Crystal  System  Method  Remark  Thermochemical threshold energy at 0 K [eV]
the gas-phase dissociative electron attachment e⁻ + Fe(OH)2 → Fe(OH) + OH⁻  -  ωB97M-V//ωB97X-D3(BJ)  not checked against measurements; a ground state's spin is unsure  2.96
gas-phase dissociative ionization e⁻ + Rh(EtCp)(CO) → Rh(CO)⁺ + EtCp + 2 e⁻  -  B2GP-PLYP-D3(BJ)//ωB97X-D3(BJ)  not checked against measurements; a ground state's spin is unsure  11.24
the gas-phase dissociative ionization e⁻ + ZnH(NH2) → Zn(NH2) + H⁺ + 2 e⁻  -  PBE0-D3(BJ)//ωB97X-D3(BJ)  not checked against measurements  16.97
F atom elimination from SbF3 upon gas-phase electron capture to leave the SbF2⁻ anion  -  ωB97M-V//ωB97X-D3(BJ)  not checked against measurements  3.52
gas-phase dissociative ionization e⁻ + Ru(Me-amd)2(CO)2 → Ru(Me-amd)(CO)2⁺ + Me-amd + 2 e⁻  Me-amd: N,N'-dimethylacetamidinato  ωB97M-V//ωB97X-D3(BJ)  not checked against measurements; a ground state's spin is unsure  10.11
gas-phase dissociative ionization e⁻ + SnMe(OMe)2 → Sn(OMe)2 + CH3⁺ + 2 e⁻  -  B2GP-PLYP-D3(BJ)//ωB97X-D3(BJ)  not checked against measurements  10.43
gas-phase EI fragmentation pathway CHClBr + e⁻ → CHCl + Br⁺ + 2e⁻  -  B2GP-PLYP-D3(BJ)//ωB97X-D3(BJ)  not checked against measurements; a ground state's spin is unsure  14.68
gas-phase dissociative ionization e⁻ + NbO(OMe) → NbO⁺ + OCH3 + 2 e⁻  -  r²SCAN-D4//ωB97X-D3(BJ)  not checked against measurements  11.55
the gas-phase ion-pair formation e⁻ + AlMe(OSiMe3) → Al(OSiMe3)⁺ + CH3⁻ + e⁻  -  PBE0-D3(BJ)//ωB97X-D3(BJ)  not checked against measurements  9.98
gas-phase dissociative ionization e⁻ + TiCl3(acac) → TiCl2(acac)⁺ + Cl + 2 e⁻  acac: acetylacetonato  PBE0-D3(BJ)//ωB97X-D3(BJ)  not checked against measurements  9.88
polar dissociation of an isolated TaF3(OH) molecule to TaF2(OH)⁺ and F⁻ by electron impact  -  ωB97M-V//ωB97X-D3(BJ)  not checked against measurements  9.90
H atom elimination from H3PO3 upon gas-phase electron capture to leave the PO(OH)2⁻ anion  parent molecule: phosphonic acid  ωB97M-V//ωB97X-D3(BJ)  not checked against measurements  1.47